Simulation summary

| Compound | Space group | Case | Functional | Volume [Å³/atom] |
|---|---|---|---|---|
| AlCd₂KSe₄ | I-4, no. 82 | under 2 GPa pressure | LDA | 27.3 |